First-principles data

- CuZnSe2 (R3m): PET-OMat-S (machine-learned potential) formation energy -0.39 eV/atom
- SnHgCdS<sub>4</sub> (I-4, tetragonal): DFT-PBEsol formation energy -0.38 eV/atom
- In<sub>2</sub>Sc<sub>2</sub>YN<sub>5</sub> (Imm2, orthorhombic): AM05 (remark: doubtful: it includes the strain energy of another functional's geometry) formation energy -1.17 eV/atom
- RbLiTaNbO6 (R3m): revTPSS (remark: doubtful: it includes the strain energy of another functional's geometry) formation energy -2.50 eV/atom
- MnW (Pm-3m, cubic): PW91 (remark: not the ground state; doubtful: it includes the strain energy of another functional's geometry) formation energy 0.13 eV/atom
- CuPb<sub>2</sub>H<sub>6</sub> (I4/mmm, tetragonal): DFT-PBEsol formation energy 0.34 eV/atom
- SiGa (I-4m2, tetragonal): DFT-PBE formation energy 0.27 eV/atom
- Hf<sub>2</sub>ZrBa<sub>3</sub>O<sub>9</sub> (P4/mmm, tetragonal): DFT-PBEsol formation energy -3.46 eV/atom
- TaCr5N6 (P-6m2): PET-OMat-S (machine-learned potential) formation energy -0.62 eV/atom
- Cd3Se2Te (P3m1), P3m1 order with 33% unlike pairs: WC (remark: doubtful: it includes the strain energy of another functional's geometry) formation energy -0.48 eV/atom
- Al<sub>2</sub>ScInN<sub>4</sub> (P3m1, trigonal): PET-MAD-S 1.6 (machine-learned potential) formation energy -1.22 eV/atom
- Mg2BiTaN4 (I-4m2): DFT-PBE formation energy -0.53 eV/atom
- Fe<sub>4</sub>Mn (R-3m, rhombohedral): DFT (LDA) (remark: doubtful: it includes the strain energy of another functional's geometry) formation energy -0.02 eV/atom
- SnGe<sub>2</sub>Si<sub>3</sub>N<sub>8</sub> (Pm, monoclinic): DFT-PBE (remark: doubtful: it includes the strain energy of another functional's geometry) formation energy -0.43 eV/atom
- ZrHf<sub>2</sub>GeO<sub>8</sub> (C222, orthorhombic): DFT (r2SCAN) (remark: doubtful: it includes the strain energy of another functional's geometry) formation energy -3.28 eV/atom
- Al3PAsSb (Cm): DFT-PBEsol formation energy -0.34 eV/atom
- SnTlIn<sub>2</sub>Ti<sub>12</sub> (P-6m2, hexagonal): DFT-PBEsol formation energy -0.19 eV/atom
- Ge<sub>2</sub>SbAuTe<sub>5</sub> (P3m1, trigonal): DFT-PBEsol (remark: doubtful: it includes the strain energy of another functional's geometry) formation energy -0.06 eV/atom
- GeSn<sub>3</sub>O<sub>4</sub> (Cm, monoclinic): rev-vdW-DF2 formation energy -1.29 eV/atom
- ZrHfO<sub>4</sub> (R-3m, rhombohedral): WC (remark: doubtful: it includes the strain energy of another functional's geometry) formation energy -3.51 eV/atom
- K4PtPdF12 (R-3m): PET-MAD-S 1.6 (machine-learned potential) formation energy -2.37 eV/atom
- ZnCdSeTe (P3m1, trigonal): DFT-PBEsol formation energy -0.48 eV/atom
- Cd<sub>2</sub>AsI (P3m1, trigonal): PW91 formation energy -0.29 eV/atom
- GaInSb<sub>2</sub> (P3m1, trigonal): DFT (LDA) formation energy -0.07 eV/atom